[PBE0] CrCuGeS₄ (C2/m), neutral point defect Ge_{S} (next to 1 Cr, 1 Cu and 2 Ge), supercell size: 28 atoms (remark: doubtful: the moment doesn't fit the electron count, so bands are partly filled on this k-mesh): theoretical gap between filled and empty levels = 0.000 eV, net spin moment of the cell = 1 μB, largest spin moment on one atom = 3.174 μB
[HSE06] Si₁₃Sn₃ (Cm), neutral point defect V_{Si} (site 13 of 13), supercell size: 48 atoms: theoretical gap between filled and empty levels = 0.000 eV
[PBEsol] CsFeI3 (C2/m): mean distance from I to its nearest neighbour = 2.593 Å
[rev-vdW-DF2] zinc-blende HgSe (F-43m): theoretical gap between filled and empty levels = 0.000 eV
[HISS] BiCl₆Li₂Rb (R3̄), (112̄0) face, film 13.1 angstroms in thickness (remark: doubtful: the cells may differ in a second way, such as a distortion that only some of them made, so their differences needn't come from the stated change): theoretical band gap = 4.8 eV
[MS1] Al₂AsGa₄N₃P₂ (R3) (remark: doubtful: it includes the strain energy of another functional's geometry): energy of formation = -0.4 eV per atom
[PBEsol] GaTi₆Zn (Pm3̄): volume = 16 Å³ per atom
[r²SCAN50] MgBeHg8S4Se6 (C2) (remark: doubtful: it includes the strain energy of another functional's geometry): energy of mixing from MgHg4S2Se3 and BeHg4S2Se3 in the Imm2 structure = -8.954 meV/atom
[BLYP] C₃Nb₃TaW₂ (P3m1): density of states within about 0.4 eV of the Fermi level = 0.409 states/eV per atom
[PBEsol] Nb (Cccm), (001) surface, 7.2 Å film: density of states within about 0.2 eV of the Fermi level = 1.359 states/eV per atom
[HSE06] IrLaP₂Ru (P4/nmm), (100) face, film 6.3 angstroms in thickness: theoretical band gap = 0.0 eV
[TASK] BMg₂Pd₂Pt₄ (I4/mmm): density of states within about 0.4 eV of the Fermi level = 0.445 states/eV per atom
[GFN1-xTB (tight binding)] Mo₃NbS₄Se₄ (P6̄m2), point defect As_{Se} (next to 3 Nb), 1/16 substitution (remark: doubtful: it relaxed to a cell whose proportions differ from the given one's by over 8%): density of states within about 0.4 eV of the Fermi level = 0.444 states/eV per atom
[optB88-vdW] RuTiV (I4mm), point defect W_{Ti}, 1/9 substitution: density of states within about 0.4 eV of the Fermi level = 0.596 states/eV per atom
[r²SCAN+rVV10] Sc2Se3 (C2/c), neutral Sc vacancy (site 1 of 2), 30-atom cell, Se-rich (remark: doubtful: it includes the strain energy of another functional's geometry): defect formation energy = 2.8 eV
[optPBE-vdW] Cu₂V, (101) film, film thickness ~10 Å, {331}-oriented with respect to the parent cubic axes: density of states within about 0.2 eV of the Fermi level = 0.954 states/eV per atom
[HSE06] O₆Sc₂SrTi (Pmn2₁), point defect K_{Sr}, 1/4 substitution: lattice constant a = 7.861 Å, lattice constant b = 5.660 Å, lattice constant c = 5.368 Å, mean distance from the doped site to its 8 nearest neighbours = 2.734 Å, change in volume per atom = 0.629 %
[PBEsol] AlB2-type B₂Hf (P6/mmm), point defect Cu_{Hf}, 1/8 substitution: substitution energy = 5.2 eV
[WC] GeTaY (I4/mmm), neutral point defect Taᵢ, relative to the pure elements, supercell of 30 atoms (remark: doubtful: it includes the strain energy of another functional's geometry): defect formation energy = 4.2 eV
[PBEsol] CrF₆MgRb (P312): shear modulus (Hill average) = 16.89 GPa, Young's modulus (Hill average) = 44.11 GPa, elastic constant C11 = 78.36 GPa, elastic constant C12 = 36.55 GPa, elastic constant C13 = 21.37 GPa, elastic constant C33 = 44.89 GPa
[vdW-DF-cx] C₄SiTaTi₂ (P3m1), point defect Ge_{C} (next to 3 Si and 1 Ta), 1/16 substitution: density of states within about 0.4 eV of the Fermi level = 0.254 states/eV per atom
[LDA] AlNiPdRh (F4̄3m), neutral point defect Ni_{Pd}, supercell size: 32 atoms: density of states within about 0.4 eV of the Fermi level = 1.292 states/eV per atom, spin polarisation near the Fermi level = -28.18 %, net spin moment of the cell = 4.999 μB, largest spin moment on one atom = 0.418 μB
[PBEsol] C₄SiTa₂Zr (P3m1), (112̄0) face, film 6.7 angstroms in thickness: electron affinity = 3.7 eV
[HSE03] KNa₂O₄V (I4̄2m), (100) face, film 11.5 angstroms in thickness: theoretical band gap = 4.8 eV
[PET-OMAD-S (machine-learned potential)] Ag₅Pt₄ (I4/mmm), (100) face, film 8.5 angstroms in thickness: surface energy = 1.5 J/m²
[HSE06] Cl₆HgK₂Mn (P1̄), (110) face, film 7.2 angstroms in thickness (remark: not the ground state): largest spin moment on one atom = 4.470 μB
[rVV10] CrISe (Pmmn), sheet, 1L: energy of formation = -0.5 eV per atom
[PBEsol] pyrite-type N₂Pd, point defect O_{N}, 1/32 substitution: theoretical gap between filled and empty levels = 0.000 eV
[PBEsol+DMFT] YNiSiN, (100) film, about 7 Å thick (on the ordered crystal's own axes), with Co for the outermost Ni: theoretical band gap = 0.0 eV
[HSE06] PRuTi (P6̄2m), (101̄0) face, film 10.7 angstroms in thickness (remark: doubtful: it includes the strain energy of another functional's geometry): surface energy = 2.7 J/m²
[PBEsol] BeCdSe₂ (Pmn2₁), (100) face, film 7.8 angstroms in thickness: ionization potential = 6.0 eV
[PBEsol] Pu2Pt (Pnma), (010) surface, 8.2 Å film: work function = 2.9 eV